cubic diamond (Fd-3m) with 1.56% substitution of C by Tl (dopant density 2.8×10²¹ cm⁻³), periodic array of neutral dopants, at the undoped r2SCAN lattice, no spin-orbit coupling / TASK on r2SCAN geometries (remark: not checked against measurements) / energy shift of the lowest minority-spin split CBM level relative to the undoped host: 0.039 eV / spectral weight w of the lowest-lying sublevel of the minority-spin conduction-band edge: 58 % / doping-induced shift of the second-lowest level of the split conduction band edge (minority spin): 0.084 eV / spectral weight of the next-to-lowest minority-spin level formed by the splitting of the bottom of the conduction band: 28 %